With r²SCAN+rVV10, we obtain for a single W adatom on bare CoSi2(111), ending in a Si-Co-Si trilayer a distance to the nearest Si atom (at its lowest site) of 2.37 Å, a height above the clean surface's outermost atom (at its lowest site) of 0.74 Å, a Bader charge (at its lowest site) of 0.28 e and a magnitude of its Hirshfeld spin moment (at its lowest site) of 0.00 μB.